amorphous-phase Mo54N36O10, melt-quenched by r²SCAN on PBEsol geometries (remark: not fully relaxed; a learned potential made the glass) → density of states at the Fermi level 0.44 states/(eV atom)